Calculated properties

Crystal & System & Functional & Remark & Net Pt growth per cycle (100 °C) [atoms/nm²] \\
\hline
Pt thermal ALD on Pt(111) with Pt(CH$_2$CHCH$_2$)$_2$ as the precursor and O$_3$ as the co-reactant & doses: 10 Pa for 2 s then 100 Pa for 10 s, with 5 s purges & a mean-field microkinetic model on RPBE//rev-vdW-DF2 (worse than guessing on published processes) & this model missed its lab check; the precursor already loosens a ligand as it lands; the model has no sink for the precursor's carbon, so any that stays limits growth; saturation is unsure, as dense layers rebuild the surface; self-limited growth, with solid C favoured; the outcome rests on a by-product's vapour pressure, which is very unsure & 1.8 \\